DFT results

When Rh2O3 in Ia-3 is calculated with HSE06, the formation enthalpy is -0.7 eV per atom. In the lab, Rh2O3 (phase not stated) shows a formation enthalpy of -91.5 kcal/mol (298 K).
When KAu2In3 in P6/mmm is calculated with PBEsol, the volume per atom is 25 Å3/atom.